Calculated properties

Q: What does HISS give for Mg on Hf's site next to a vacancy of O in monoclinic HfO2 (space group P21/c) (on the O site with 4 Hf neighbours at a mean 2.20 Å, net spin 1 μB at charge -1 and 0 μB at charge -2, in a metastable form at charge -1) (remark: such values missed their lab check)?
A: The photon energy of vertical emission on electron capture at charge -1, if radiative is 0.53 eV and the vertical photoionisation energy for electron release from charge state -2 is 2.66 eV.

Task: estimate the PBEsol on r2SCAN geometries result for the recoil ejection of TiF from the surface of initially bare TiN(100), with N replaced by 3 F at 5.6 per nm² (kick along the outward surface normal applied to TiF as a unit, 1 Ti-N and 3 Ti-F surface bonds, Ti 0.74 Å beneath the topmost atom, 0.71 nm² supercell, T = 0 K) (remark: not checked against measurements).
Answer: unrelaxed binding energy of TiF (cost of removal as a neutral unit, all atoms fixed) 9.14 eV

Task: estimate the r2SCAN on HSE06 geometries result for a Ca–Li defect pair (Ca_Ga–Li_i) in gallium nitride (GaN) (charge +1, spin 1/2, about Cs symmetry, nucleus: Ga with 4 N at 1.92 to 1.96 Å, 1.96 Å from the atom with the most spin, mean of 2 alike) (remark: the isotropic part lacks core polarization; in a test radical the isotropic part was over 25% off the all-electron value).
Answer: isotropic hf interaction constant a of ⁶⁹Ga -85.4 MHz and anisotropic part (A∥ − a_iso)/2 of the ⁶⁹Ga hyperfine interaction -2.13 MHz

Task: estimate the r2SCAN ΔSCF on r2SCAN+rVV10 geometries result for a C atom (in C6H18HfN3; bonded to 3 H and N; one of 6 alike) of the adsorbed product of the step Hf(NMe2)4 → Hf(NMe2)3* + NMe2* on bare, unpassivated (-111) surface of the monoclinic polymorph of ZrO2 (adsorbed at a surface density of 0.75 × 10¹⁴ per cm²) (remark: not checked against measurements; the product may have lower forms).
Answer: carbon 1s core-electron binding-energy shift relative to C bonded to 3 H and N in gaseous Hf(NMe2)4, averaged over 8 such atoms -0.13 eV, initial-state effect on the C 1s CLBE shift, referenced to C bonded to 3 H and N in Hf(NMe2)4 vapor, mean over 8 such atoms 0.78 eV and C 1s core-level shift, final-state (screening) term, referenced to the average over 8 C bound to 3 H and N in gaseous TDMAH -0.91 eV

Q: What does r2SCAN on HSE06 geometries give for C on As's site next to a vacancy of As in zinc-blende GaAs (space group F-43m) (charge -1, spin 1/2, about C1 symmetry, nucleus: Ga with 3 As at 2.50 to 2.61 Å and 1 Ga at 2.84 Å, 3.56 Å from the atom with the most spin) (remark: this charge is never the stable one)?
A: The Voronoi spin population of the atom is 0.044 electrons.

Task: estimate the PW6B95-D3(BJ)//ωB97X-D3(BJ) result for the gas-phase abstraction Ni(Me-amd)2 + OH → Ni(CH3NC(CH3)NCH2)(Me-amd) + H2O (Me-amd: N,N'-dimethylacetamidinate) (remark: the same calculation in ωB97M-V missed its lab check on transition metals' reaction enthalpies; spin-contaminated).
Answer: enthalpy of reaction at 298 K -149.4 kJ/mol

Task: estimate the RPBE result for boron arsenide (BAs) (space group F-43m) (pure shear stress on the (001) plane in the [110] direction) (remark: not checked against measurements).
Answer: engineering shear strain at peak shear stress 24.5 %

Task: estimate the HSE result for a vacant O site with H introduced at the defect near the boundary between HfO2 and (001)-oriented Ge (0.4 Å deep in a-HfO2 from interface 1 (top (001) surface of Ge)) (remark: one site in one model; the passivant doesn't stay bonded at the defect).
Answer: spin-only total magnetic moment of the supercell, charge state -1 0.00 Bohr magnetons, distance from the H atom to its nearest bonded neighbor, O, in the -1 charge state 0.966 Å and IAO charge of the H atom, charge state -1 0.39 e

Task: estimate the HSE result for a N–vacancy defect pair (N_O–Vac_Ga) in beta-gallium oxide (space group C2/m) (mean bond lengths 1.84 Å to the 4 O neighbours of the Ga site and 1.87 Å to the 3 Ga neighbours of the O site, net magnetization 1 μB at charge +1 and 2 μB at charge 0, metastable configuration of charge +1) (remark: it has rearranged away from the named sites; the same atoms are lower as another defect; one charge is never the lowest (negative U); such energies were too low in their lab check).
Answer: vertical photoionisation energy for electron release from charge state 0 3.72 eV

Task: estimate the rev-vdW-DF2 result for the reaction SiI3OC(CH3)(CHC(CH3)(O))* → acac* + SiI3* on Co/Si-terminated CoSi2(110) (acac: acetylacetonate) (remark: not checked against measurements; a lower, chelated state may have been missed).
Answer: reaction energy at infinite separation of the adsorbed species -1.09 eV

Task: estimate the rev-vdW-DF2 result for an ordered monolayer of the carboxylic acid C12H24O3 (R-COOH → RCOO* + ½ H2, R = 11-hydroxyundecyl) on clean Ni(111) single-crystal surface (remark: not checked against measurements; a small difference, which magnifies errors).
Answer: ΔE per added molecule (3.85 → 4.81 molecules/nm², ΔE < 0 favorable) -1.7 eV and ΔE per added molecule (4.81 → 5.50 molecules/nm², ΔE < 0 favorable) -1.5 eV

Q: What does r2SCAN molecular dynamics give for the recoil ejection of H2O from the surface of OH-terminated a-SiO2, reconstructed, then dosed with HCl at 1.4 nm⁻² (H2O given 1.096 eV along the outward surface normal as one unit, without covalent bonds to the substrate, O 2.30 Å beneath the top atom, 1.45 nm² cell, T = 0 K, one MD run) (remark: may be off, as the trajectory didn't conserve energy well; a learned potential made the glass)?
A: The backward pull on the H2O unit 128.91 fs into the trajectory is 0.12 eV/Å and the backward pull on the H2O unit 155.91 fs into the trajectory is 0.08 eV/Å.

Q: What does transition-state theory on rev-vdW-DF2//r2SCAN+rVV10 give for the reaction Ga(CH3)3(g) + NH2* → NH(Ga(CH3)2)* + CH4(g) (exchange with a surface group; the two bonds swap partners) at a surface Al atom on otherwise unpassivated AlN(10-10) surface (N-H at a neighbouring site, 1.23 nm² periodic surface cell) (remark: not checked against measurements; other bonds change too; the reference surface relaxed to a lower form; the surface rearranged as it relaxed)?
A: The lg(r/s⁻¹) per free surface site, gas → TS, 1 Torr, 1100 °C is 3.0, the lg(r/s⁻¹) per free surface site, gas → TS, 1 Torr, 1350 °C is 2.6 and the lg(r/s⁻¹) per free surface site, gas → TS, 1 Torr, 1600 °C is 2.3.

Q: What does transition-state theory on ωB97M-V//r2SCAN+rVV10 give for the etch step (*GeH)(*Si)2Si(OH) + HF(g) → (*Si)2SiF(OH) + *GeH2 (HF breaking the Si-Ge dimer bond) on Si0.5Ge0.5(100) surface whose Si–Ge dimers bear OH on the Si end and H on the Ge end, on alternate sides of the row (before the step the site Si has bonds of 1.66 (to O), 2.35 and 2.37 (to Si) and 2.47 Å (to Ge), 1.22 nm² slab cell) (remark: r2SCAN+rVV10 missed its lab check on barriers; one random arrangement of the alloy)?
A: The log10 of the pseudo-first-order rate constant in s⁻¹ per free site, from the gas at 1 Torr and 250 °C is -7.0, the log10 of the pseudo-first-order rate constant in s⁻¹ per free site, from the gas at 1 Torr and 600 °C is -2.9, the log10 of the rate coefficient in s⁻¹ for crossing the activation barrier from the adsorbed state, 25 °C is -14.9, the log10 of the rate coefficient in s⁻¹ for crossing the activation barrier from the adsorbed state, 250 °C is -3.0 and the log10 of the rate coefficient in s⁻¹ for crossing the activation barrier from the adsorbed state, 600 °C is 3.4.

Task: estimate the r2SCAN on PBEsol geometries result for Pt randomly substituted for W in tungsten (W) (space group Im-3m) (3.0 for every 100 atomic sites of the perfect crystal).
Answer: approximate percentage of the projected density of states at E_F on W atoms 94 % and approximate percentage of the projected density of states at E_F on Pt atoms 6 %

Q: What does GGA-PBEsol give for the band of the antisymmetric C-H stretch of CH3 bonded to C (the higher in wavenumber of 2 such; 4 modes per cell) at the reacting site after the step Si-H* + Ir(acac)3 → Si-Ir(acac)2* + Hacac on H/Si(100)-(2×1) at 1 ML coverage (one H on each dimerized Si) (1.2 nm² per periodic cell) (remark: not checked against measurements; the product may have lower forms)?
A: The absolute IR intensity A per cell (E-field perpendicular to the surface) is 1.5 km/mol.

Task: estimate the GGA-PBEsol result for an ordered alloy with Be on 1 of 16 Mo sites in Mo (space group Im-3m) (neutral Mo15Be cell of symmetry Pm-3m, in tension along [100], other stresses relaxed).
Answer: true tensile stress at 12.5% strain 25.4 GPa, true tensile stress at 13.8% strain 25.0 GPa and true tensile stress at 15% strain 23.2 GPa

Q: What does r2SCAN+rVV10 give for an O atom (bonded to C, and to Si of the surface) of intact adsorbed acetic acid on unterminated 4H-SiC(11-20) surface (adsorbed at a surface density of 0.93 × 10¹⁴ per cm²) (remark: at best metastable, as a reacted form is lower)?
A: The O–C bond length is 1.40 Å, the O–Si bond length to the surface is 1.69 Å and the Δz above the uppermost heavy atom of the adsorbate-free surface is 1.2 Å.

Q: What does LAK with a full core hole on r2SCAN geometries give for an O atom (neighbours Ga at 1.85 Å (which has 4 O), Ga at 1.94 Å (5 O), In at 2.20 Å (6 O)) in a-In–Ga–Zn–O with cation ratio In:Ga:Zn = 1:2:1 (defect-free quenched configuration #6, spectral broadening 1 eV, measured ZnO peak used as the energy calibration standard) (remark: not checked against measurements; a learned potential made the glass)?
A: The O K-edge absorption cross section at the 1st of 4 peaks is 1.28 Mb, the O K-edge XAS intensity at the top of peak 2 of 4 (as a cross section) is 0.64 Mb, the O K-edge XAS peak height (absolute cross section, 3rd of 4 peaks) is 0.59 Mb and the σ_peak (O K-edge, peak 4 of 4) is 0.47 Mb.

Task: estimate the binary-encounter-Bethe (BEB) theory on G0W0 levels//ωB97X-D3(BJ) result for gaseous YCl3(NMe3) (name: trichloro(trimethylamine)yttrium) (remark: not checked against measurements).
Answer: Maxwellian electron-impact ionization rate coefficient at T_e = 2 eV 5.4e-16 m³/s, Maxwellian electron-impact ionization rate coefficient at T_e = 3 eV 5e-15 m³/s, Maxwellian electron-impact ionization rate coefficient at T_e = 5 eV 3.4e-14 m³/s and Maxwellian electron-impact ionization rate coefficient at T_e = 10 eV 1.8e-13 m³/s

Q: What does rev-vdW-DF2 give for the reaction Rh(cod)(Cp)* + H* → Rh(cod)* + CpH* on Rh(111) precovered with 10.2 H per nm² (1.57 nm² cell, cod: 1,5-cyclooctadiene) (remark: this method missed its lab check on clean surfaces' barriers; a lower path may have been missed; only an estimate, as no saddle converged)?
A: The E_TS − E_IS, with the reactants adsorbed separately as the initial state is 0.90 eV.

Q: What does RPBE on r2SCAN+rVV10 geometries give for a shorted capacitor of polar (Pca21) Hf0.5Zr0.5O2 (001) between Ti-ended TiN(111) electrodes (8 cation planes thick, ordered alloy, rock-salt TiN strained to fit the film, abrupt single-domain model, polarization counted from cubic fluorite, polarized from bottom to top, with one added H atom between cation planes 5 and 6 from the bottom, one per 79 Å², neutral cell) (remark: not checked against measurements; the film became distorted at an interface)?
A: The energy to add one H relative to H2 at 0 K, uncorrected is 0.25 eV.

Q: What does PBEsol on HSE06 geometries give for a La–vacancy defect pair (La_Hf–Vac_O) in ordered Hf0.5Zr0.5O2 (space group Pc) (polar orthorhombic phase, Hf and Zr in alternate (001) planes, charge 0, spin 1/2, on the O site with 2 Hf and 1 Zr at a mean 2.11 Å, about C1 symmetry, nucleus: O with 2 Hf at 2.08 to 2.33 Å and 2 Zr at 2.17 to 2.23 Å, 2.23 Å from the atom with the most spin)?
A: The ¹⁷O isotropic hyperfine coupling constant is -11.2 MHz, the ¹⁷O dipolar hyperfine coupling T (A∥ = a_iso + 2T) is -4.40 MHz and the Voronoi spin population of the atom is 0.073 electrons.

Task: estimate the PBE0-D3(BJ) on a saddle from the learned potential OrbMol-v2 result for the gas-phase abstraction reaction of TaBr5 with GeH3 to give TaBr4 and GeH3Br (remark: not checked against measurements; DFT didn't confirm this saddle; strong spin-orbit coupling is left out).
Answer: ΔE_el(TS) vs. isolated reactants for the S = 1/2 path -61.5 kJ/mol

Task: estimate the TASK result for a vacant Ge site near the boundary between GeO2 and a Ge(001) substrate (Δz = 7.9 Å into Ge from interface 1, site with coordination 4 (all Ge)) (remark: one site in one model; one charge is only metastable; not converged with the cell's size; the same calculation in HSE06 missed its lab check).
Answer: trap energy E_T − E_V for the +1/0 transition, referenced to the Ge valence band -0.43 eV and trap energy E_T − E_V for the 0/-1 transition, referenced to the Ge valence band -0.02 eV

Q: What does transition-state theory on rev-vdW-DF2 on r2SCAN+rVV10 geometries give for one H2 molecule in amorphous Y2O3 (remark: not checked against measurements; a learned potential made the glass; for the intact gas, which may also react with the glass; uncertain by an order of magnitude or more; a real film may be far more permeable; in some cells counted from a lower form of the glass, or a lower path may be missing)?
A: The base-10 logarithm of the dilute-gas permeability P in mol/(m s Pa) at 25 °C, median across 5 cells is -42.6, the base-10 logarithm of the dilute-gas permeability P in mol/(m s Pa) at 200 °C, median across 5 cells is -31.9 and the base-10 logarithm of the dilute-gas permeability P in mol/(m s Pa) at 400 °C, median across 5 cells is -26.5.

Task: estimate the r2SCAN on r2SCAN+rVV10 geometries result for intact adsorbed SiMe3Cl on clean α-Al2O3(1-102) slab (adsorbed at a surface density of 0.82 × 10¹⁴ per cm²) (remark: at best metastable, as a reacted form is lower).
Answer: vacuum-level shift upon adsorption (vs. the adsorbate-free surface) -0.74 eV

Q: What does r2SCAN with half a core hole give for an O atom (neighbours Ga at 1.80 Å (which has 4 O), Ga at 1.83 Å (4 O), Zn at 1.96 Å (4 O)) in amorphous Ga-Zn oxide (Ga:Zn = 1:2) (defect-free, quenched sample 7, 1 eV broadening, energy scale calibrated to ZnO's measured peak) (remark: such values missed their lab check; a learned potential made the glass)?
A: The oxygen K-edge photoabsorption onset (defined by σ reaching 0.25 Mb) is 532.94 eV, the centre of gravity of the oxygen K-edge X-ray absorption spectrum over 528–548 eV is 539.33 eV, the energy of the 1st of 2 peaks in the oxygen K-edge X-ray absorption spectrum is 537.3 eV and the position of the 2nd of 2 oxygen K-edge absorption peaks is 542.5 eV.

Task: estimate the CCSD(T)//ωB97X-D3(BJ) result for the gas-phase conversion of SiH2I2 to SiHI2OC(CH3)(O) via protonolysis by CH3C(O)OH with release of H2.
Answer: enthalpy of reaction at 298 K -76.1 kJ/mol

Q: What does r2SCAN+rVV10 give for a Cl atom (in ClMoO2; bonded to Mo) of the adsorbed product of the step MoO2Cl2 → MoO2Cl* + Cl* on uncovered (0001) face of cobalt (adsorbed at a surface density of 1.19 × 10¹⁴ per cm²) (remark: the product may have lower forms)?
A: The Cl–Mo bond length is 2.27 Å and the Δz above the uppermost heavy atom of the adsorbate-free surface is 3.5 Å.

Task: estimate the optB86b-vdW on r2SCAN geometries result for vacancy-mediated Au diffusion in AlIr (space group Pm-3m) (occupying the Al lattice site, associated with a missing Al atom) (remark: not checked against measurements; activation energies built on it missed their lab check).
Answer: migration energy for three-dimensional diffusion 2.27 eV and highest saddle-point energy for solute jumps, relative to the most stable solute–vacancy pair 2.27 eV

Q: What does GGA-PBEsol give for an interstitial Fe atom (Fe_i) in rhombohedral lanthanum aluminate (space group R-3c) (lowest-energy structure on the migration pathway) (remark: rough, as the host's stress is far from linear; a rival form or path lies close; not checked against measurements)?
A: The relaxation volume (charge state +3, electron reservoir at the VBM) is 19.2 Å3 and the relaxation volume (charge state +3, electron reservoir at the CBM) is 15.7 Å3.